{"compound": "gas-phase dissociation Hf(vinyl)(OMe)3⁺ → Hf(vinyl)(OMe)2 + OCH3⁺ (rearranged)", "method": "ωB97M-V//ωB97X-D3(BJ)", "remark": "not checked against measurements", "fragmentation energy at 0 K [eV]": 4.22}
{"compound": "unimolecular decomposition RuOBr3⁻ → O⁻ + RuBr3 in vacuum", "method": "ωB97M-V//ωB97X-D3(BJ)", "remark": "not checked against measurements; unsure, as CCSD(T) disagrees", "fragmentation energy at 0 K [eV]": 6.58}